DFT results

Ag7Au2In2Sn in Imm2 by r²SCAN => volume-normalised absorption cross-section of a small spherical particle in water over 400–700 nm 18 μm²/μm³, volume-normalised absorption cross-section of a small spherical particle in water over 700–1350 nm 2.8 μm²/μm³
P4N4Cl8 (K form) by r²SCAN+rVV10 => E_f -0.77 eV/atom [expt.: formation enthalpy = -259.2 kcal/mol (combustion calorimetry)]
La3Ni6Rh2Pt in R-3m by r²SCAN => mean Bader basin volume V_Bader of La 19.5 Å3, mean Bader basin volume V_Bader of Ni 13.8 Å3, mean Bader basin volume V_Bader of Rh 16.8 Å3, mean Bader basin volume V_Bader of Pt 21.1 Å3
Hf2Co in C2/m by r²SCAN => Hf 5d orbital occupancy per atom 3.1, centroid of the occupied Hf 5d PDOS (E_F = 0) -2.10 eV, Co 3d orbital occupancy per atom 7.9, centroid of the occupied Co 3d PDOS (E_F = 0) -2.06 eV
GeIr2Se5 in P2/m by r²SCAN+rVV10 shifted to the HSE06 gap => long-wavelength refractive index 3.46, ε_inf 12.0, 589 nm refractive index 4.17, optical anisotropy Δn in the long-wavelength limit 0.151, Δn(589 nm) 0.274, energy at which direct absorption first reaches 1 per micrometre 1.55 eV
Sr2FeAlO6 in Fm-3m by r²SCAN+U => onset of interband transitions 0.77 eV, solar absorptance of an opaque sample 67 %, T_vis of a 10 nm film 46 %, ⟨ε_2^inter⟩ (800–2500 nm) 3.2
SrCdAsI in R-3m by r²SCAN+rVV10 => VB1–VB2 splitting 0.00 eV
C36H36N2O3Zn in C2 by r²SCAN+rVV10 => conduction-band effective mass 26.00 mₑ
SmPdSi in Pnma by r²SCAN => partial DOS of Sm 5d states at E_F per eV and Sm atom 0.62, partial DOS of Pd 4d states at E_F per eV and Pd atom 0.32, partial DOS of Si 3p states at E_F per eV and Si atom 0.61
CaPdGa in P-62m by r²SCAN => real part ε_1 of the complex permittivity for 633 nm light -10, imaginary part of the relative permittivity at 633 nm 12
FrCl4F in C2/m by r²SCAN+rVV10 => electron DOS effective mass 5.8 mₑ, conduction band effective density of states N_c at 300 K 3.5e+20 per cm³, gap to the next-higher conduction band 1.49 eV, hole effective mass 4.3 mₑ, hole density-of-states effective mass 8.5 mₑ, effective density of states for holes at T = 300 K 6.2e+20 per cm³
Hg3O2Cl2 in P21/c by HSE => calculated direct band gap 1.34 eV, calculated energy gap including spin-orbit interaction 1.28 eV, calculated direct band gap with SOC 1.28 eV
CeScBr6 in P-31m by r²SCAN+rVV10 => μ_Ce 1.00 Bohr magnetons
NbIr5Al4 in P4/mmm by r²SCAN => modulus of elasticity in shear 146 GPa, Young's modulus E 369 GPa, Poisson's coefficient ν 0.26, density 13.9 g cm⁻³, hydrostatic bulk modulus 259 GPa, universal anisotropy index (5G_V/G_R + K_V/K_R − 6) 0.05
MgCoF4 in I-42m by r²SCAN+U => Co 3d orbital occupancy per atom 7.1, centroid of the occupied Co 3d PDOS (E_VBM = 0) -2.03 eV, F 2p orbital occupancy per atom 5.8, centroid of the occupied F 2p PDOS (E_VBM = 0) -3.89 eV
NaCaTaO4 in Cmcm by HSE => calculated band-gap energy 5.60 eV